Simulation summary

formula & symmetry & method & remark & result \\
\hline
Ta2CN & P4/mmm & r²SCAN & has imaginary modes & min. phonon freq. (imag. as negative) -78 1/cm; maximum phonon frequency 670 1/cm \\
YZnAl & P6₃/mmc & r²SCAN & has imaginary modes & min. phonon freq. (imag. as negative) -120 1/cm; maximum phonon frequency 322 1/cm \\
CaN₂F₂ & C2/m & r2SCAN+rVV10 & has imaginary modes & min. phonon freq. (imag. as negative) -27 1/cm; maximum phonon frequency 2408 1/cm \\
Na₂NiCrF₇ & Imma & r2SCAN+U & has imaginary modes & min. phonon freq. (imag. as negative) -38 1/cm; maximum phonon frequency 647 1/cm; maximum longitudinal phonon frequency at the Gamma point 639 1/cm \\
tetragonal Heusler Rh₂CoSb & - & r²SCAN & has imaginary modes & min. phonon freq. (imag. as negative) -54 1/cm; maximum phonon frequency 238 1/cm \\
Ag₃Cu₂F₇ & I4/mmm & r²SCAN & has imaginary modes & min. phonon freq. (imag. as negative) -704 1/cm \\
Cs₂TlInBr₆ & Fm3̄m & r2SCAN+rVV10 & has imaginary modes & min. phonon freq. (imag. as negative) -24 1/cm; maximum phonon frequency 207 1/cm; maximum longitudinal phonon frequency at the Gamma point 205 1/cm \\
aluminate sodalite Ca₄Al₆WO₁₆ & I4̄3m & r²SCAN & has imaginary modes & min. phonon freq. (imag. as negative) -71 1/cm; maximum phonon frequency 995 1/cm \\
Yb4Mg3H14 & P-62m & r²SCAN & has imaginary modes & min. phonon freq. (imag. as negative) -119 1/cm; maximum phonon frequency 1577 1/cm; maximum longitudinal phonon frequency at the Gamma point 1576 1/cm \\
MoSi₂O₆ & C2/c & r2SCAN+U & has imaginary modes & min. phonon freq. (imag. as negative) -102 1/cm; maximum phonon frequency 1203 1/cm; maximum longitudinal phonon frequency at the Gamma point 1203 1/cm \\
Ti₃Pd₅ & P4/mmm & r²SCAN & has imaginary modes & min. phonon freq. (imag. as negative) -47 1/cm; maximum phonon frequency 297 1/cm \\
NbI₃ (niobium(III) iodide) & C2/m & r2SCAN+rVV10 & has imaginary modes & min. phonon freq. (imag. as negative) -102 1/cm; maximum phonon frequency 212 1/cm; maximum longitudinal phonon frequency at the Gamma point 208 1/cm \\
anti-Ruddlesden-Popper Sr4P2O & I4/mmm & r2SCAN+rVV10 & has imaginary modes & min. phonon freq. (imag. as negative) -22 1/cm; maximum phonon frequency 480 1/cm; maximum longitudinal phonon frequency at the Gamma point 428 1/cm \\
Ba₄SrAu₂O₈ & I4/mmm & r²SCAN & has imaginary modes & min. phonon freq. (imag. as negative) -38 1/cm; maximum phonon frequency 572 1/cm; maximum longitudinal phonon frequency at the Gamma point 563 1/cm \\
SnS₂ (tin(IV) sulfide) & P6₃/mmc & r2SCAN+rVV10 & has imaginary modes & min. phonon freq. (imag. as negative) -16 1/cm; maximum phonon frequency 365 1/cm \\
Gd₃Bi₂O₈ & Cm & r²SCAN & has imaginary modes & min. phonon freq. (imag. as negative) -422 1/cm \\